Compound  Space group  Case  Functional  Remark  Result
the reaction cyclo[CH(SiCl)CHCHCHCH]* → (Cp)* + SiCl* on Si-terminated hexagonal MoSi2(10-11)  -  -  harmonic transition-state theory on optB88-vdW//rev-vdW-DF2  the same calculation in rev-vdW-DF2 missed its lab check on barriers  log10(k$_{1}$/s⁻¹), forward step, T = 200 °C 2.9; log10(k$_{1}$/s⁻¹), forward step, T = 300 °C 4.8; log10(k$_{1}$/s⁻¹), forward step, T = 400 °C 6.1; log10(k$_{rev}$/s⁻¹) at 300 °C, per site at unit coverages 6.8
surface reaction AlI$_{3}$_ads → AlI$_{2}$_ads + I_ads on CoAl(110), Al/Co termination  -  -  harmonic transition-state theory on r2SCAN+rVV10//rev-vdW-DF2  the same calculation in rev-vdW-DF2 missed its lab check on barriers; it probably has a faster way to split; the slab's lower magnetic state isn't used  log10 of the reactive sticking probability at 300 °C 0.0
CH$_{3}$ on an otherwise clean Mo(110) surface  -  molecular adsorption, coverage 0.89 nm⁻²  vdW-DF2  the same calculation in r2SCAN+rVV10 missed its lab check  E$_{ad}$ (negative values indicate attraction to the surface) -1.96 eV
reaction cyclo[CCHCHCHCHCH]* → CHCHCHCHCHC* on Si-terminated C49-TiSi2(021) (axes a < c < b)  -  -  RPBE//rev-vdW-DF2  not checked against measurements  reaction energy with each species adsorbed separately 0.85 eV
SiH$_{2}$Cl$_{2}$ on the pristine bixbyite In$_{2}$O$_{3}$ (111) surface  -  molecular adsorption, coverage 0.56 nm⁻²  ωB97M-V//r2SCAN+rVV10  not checked against measurements; at best metastable, as a reacted form is lower in r2SCAN+rVV10  E$_{ad}$ (negative values indicate attraction to the surface) -1.01 eV
amorphous Al2O3 with 7.2 OH per nm²  -  reaction O-H* + Mo(MeCp)(CO)2(NO) → O-Mo(CO)2(NO)* + MeCpH (Mo(MeCp)(CO)2(NO) = dicarbonyl(methylcyclopentadienyl)(nitrosyl)molybdenum) at a full inhibitor layer of acetylacetone (enol) (bound by Hacac + OH* → C5H7O2* + H2O; 3.6 per nm²), 1.11 nm² cell  rev-vdW-DF2//r2SCAN+rVV10  not checked against measurements; a surface atom is drawn up, over an unknown barrier; an unconfirmed saddle; one patch of a glass that a learned potential made; the slab has a lower form  ΔE‡ relative to the separated reactants 2.31 eV; activation energy from the adsorbed state 2.85 eV; shift of the transition-state energy by the inhibitor, inhibited less uninhibited surface, each at its best site 2.01 eV
4H-silicon carbide  -  phosphorus–hydrogen defect pair (P$_\text{Si}$–H$_\text{i}$), quasi-cubic (k) Si site, total magnetic moment 0 μB for q = +2 and 1 μB for q = +1, metastable configuration for q = +1  DD-r2SCAN  one charge is never the lowest (negative U); it has rearranged away from the named sites; the pair isn't bound at some charges; one vibration describes it poorly; such values missed their lab check  HR factor, q = +2, starting at the q = +1 geometry 15; ħω_eff, charge state q = +2, along the +2/+1 configuration coordinate 53 meV; ħω_eff, charge state q = +1, along the +2/+1 configuration coordinate 60 meV; emission FWHM at 0 K for hole capture in charge state +1 0.34 eV
the gas-phase dissociative electron attachment e⁻ + GeBrI → GeBr⁻ + I  -  -  ωB97M-V//ωB97X-D3(BJ)  not checked against measurements  thermochemical threshold at 0 K 1.30 eV
gaseous MoF5(SMe)  -  name: pentafluoro(methanethiolato)molybdenum  ωB97M-V//ωB97X-D3(BJ)  not checked against measurements  vertical ionization energy 10.48 eV; adiabatic IE 9.51 eV; vertical EA 3.30 eV; EA_adiab 4.09 eV
zinc-blende aluminum arsenide  -  cobalt dopant on an aluminum site (CoAl), most stable geometry for each charge state  HSE06  not checked against measurements  relaxation volume for q = -1, E$_{F}$ at the VBM -0.2 Å^3; defect relaxation volume in charge state -1 at E$_{F}$ = E$_{CBM}$ 3.2 Å^3; dΔE_f/dε for (001) in-plane biaxial strain (positive in tension), q = -1, ε$_{F}$ = 0 at the VBM 1 meV/%; slope of defect formation energy vs. tensile strain, uniaxial stress along [110], charge -1, Fermi level at the valence band edge 1 meV/%
ruthenium aluminide (RuAl)  Pm$\bar{3}$m, #221  freestanding (110) thin film (t = 1.9 nm), 9-atomic-layer slab, ordered N adsorption on the top side at a coverage of 7.9 × 10¹⁴ atoms/cm², conduction along [001] at 300 K  PBEsol on rescaled r2SCAN geometries  not checked against measurements; for the clean film: functionals differ widely on its moments  ballistic conductance normalized to the clean-film value in the same crystallographic direction 0.859
non-crystalline In–Ga–Zn oxide with [In]:[Ga]:[Zn] = 3:1:2  -  Ga atom (bonded to 4 O; 3.91 Å from the defect) at an O vacancy holding two H (charge 0; as two H on metals; the missing O was bonded to 4 In; nearest metals In at 1.9 Å, In at 2.2 Å, In at 2.4 Å, In at 2.4 Å and Ga at 3.4 Å)  HSE06 on r2SCAN geometries  such values missed their lab check; a learned potential made the glass  ⁷¹Ga QCC (C_Q) 21.0 MHz